{"formula": "H_i defect in amorphous In-Ga oxide, cation ratio In:Ga = 1:2", "case": "N = 180 atoms, sample 4", "xc": "r²SCAN + transition-state theory", "remark": "a learned potential made the glass; the activation energy is too high, to judge by measurements", "lg(D0 / cm² s⁻¹), charge state +1, Arrhenius fit over 100–400 °C": -1.5}
{"formula": "H_i defect in amorphous In-Zn oxide, cation ratio In:Zn = 5:1", "case": "N = 174 atoms, sample 3", "xc": "HSE06 (relaxed in HSE06) + transition-state theory with r²SCAN prefactors", "remark": "a learned potential made the glass; the activation energy is too high, to judge by measurements; corrected for the glass's own relaxation", "lg(D0 / cm² s⁻¹), charge state +1, Arrhenius fit over 100–400 °C": -1.5}
{"formula": "interstitial H in amorphous InGaZnO4 of low density (4.75 g/cm³)", "case": "168-atom sample no. 3", "xc": "HISS + transition-state theory with r²SCAN prefactors", "remark": "a learned potential made the glass; the activation energy is too high, to judge by measurements", "lg(D0 / cm² s⁻¹), charge state +1, Arrhenius fit over 100–400 °C": -1.7}
{"formula": "H_i defect in amorphous In-Ga oxide, cation ratio In:Ga = 2:1", "case": "N = 180 atoms, sample 5", "xc": "HISS + transition-state theory with r²SCAN prefactors", "remark": "a learned potential made the glass; the activation energy is too high, to judge by measurements", "lg(D0 / cm² s⁻¹), charge state +1, Arrhenius fit over 100–400 °C": -0.8}
{"formula": "vacant O site in amorphous In–Ga–Zn oxide (In:Ga:Zn = 3:1:2)", "case": "N = 168 atoms, sample 7", "xc": "HISS + transition-state theory with r²SCAN prefactors", "remark": "a learned potential made the glass; not checked against measurements", "lg(D0 / cm² s⁻¹), charge state +2, Arrhenius fit over 100–400 °C": -0.2}
{"formula": "interstitial H in amorphous In-Ga oxide (In:Ga = 1:1)", "case": "180-atom sample no. 7", "xc": "r²SCAN + transition-state theory", "remark": "a learned potential made the glass; the activation energy is too high, to judge by measurements", "lg(D0 / cm² s⁻¹), charge state +1, Arrhenius fit over 100–400 °C": -0.7}
{"formula": "interstitial H in amorphous In-Zn oxide (In:Zn = 1:5)", "case": "150-atom sample no. 5", "xc": "HISS + transition-state theory with r²SCAN prefactors", "remark": "a learned potential made the glass; the activation energy is too high, to judge by measurements", "lg(D0 / cm² s⁻¹), charge state +1, Arrhenius fit over 100–400 °C": -1.1}
{"formula": "H_i defect in amorphous In-Ga oxide, cation ratio In:Ga = 1:5", "case": "N = 180 atoms, sample 3", "xc": "r²SCAN + transition-state theory", "remark": "a learned potential made the glass; the activation energy is too high, to judge by measurements", "lg(D0 / cm² s⁻¹), charge state +1, Arrhenius fit over 100–400 °C": -0.5}
{"formula": "hydrogen interstitial (H_i) in a-In-Ga-Zn-O with In:Ga:Zn = 4:1:1", "case": "N = 174 atoms, sample 4", "xc": "r²SCAN + transition-state theory", "remark": "a learned potential made the glass; the activation energy is too high, to judge by measurements", "lg(D0 / cm² s⁻¹), charge state +1, Arrhenius fit over 100–400 °C": -0.6}